- dimerized Si(100) slab (2×1 reconstruction, one terminal H per dimer atom), band of the rock of CH3 bonded to C (mixed with the C-C stretch of CH3 bonded to C; the higher in wavenumber of 2 such; one mode per cell) at the reacting site after the step Si-H* + Hf(NEtMe)4 → Si-NEtMe* + HfH(NEtMe)3, simulation cell of 1.2 nm²: rev-vdW-DF2 (remark: the product may have lower forms) vibrational frequency in the harmonic approximation 1050 cm^-1
- (0001) surface of β-Si$_{3}$N$_{4}$ bearing 6.0 NH$_{2}$ and 6.0 NH per square nanometer, band of the umbrella of CH3 bonded to C (mixed with the wag of CH2 bonded to C and N; 4 modes per cell) at the reacting site after the step N-H* + Hf(NEtMe)4 → N-Hf(NEtMe)3* + HNEtMe, simulation cell of 1.5 nm²: rev-vdW-DF2 (remark: such values missed their lab check in r2SCAN+rVV10; the product may have lower forms) ω$_{harm}$ (intensity-weighted mean) 1340 cm^-1
- (101) surface of α-cristobalite SiO$_{2}$ with 4.9 Q³ silanols/nm², band of the Si-O stretch of OH bonded to Si (mixed with the bend of OH bonded to Si; motion of the slab's own bonds; 3 modes per cell) at the reacting site before the step O-H* + SiMe2(NMe2)2 → O-SiMe2(NMe2)* + HNMe2, simulation cell of 1.6 nm²: rev-vdW-DF2 (remark: such values missed their lab check in r2SCAN+rVV10) ω$_{harm}$ (intensity-weighted mean) 881 cm^-1